wurtzite GaN in P63mc, Hg on Ga's site, charge +1, spin 1, about Cs symmetry, nucleus: Ga with 4 N at 1.93 to 1.96 Å, 3.92 Å from the atom with the most spin, mean of 2 alike by DD-PBE0 on HSE06 geometries (remark: the isotropic part lacks core polarization) -> gallium-69 contact hyperfine constant -18.0 MHz, anisotropic part (A∥ − a_iso)/2 of the ⁶⁹Ga hyperfine interaction 1.22 MHz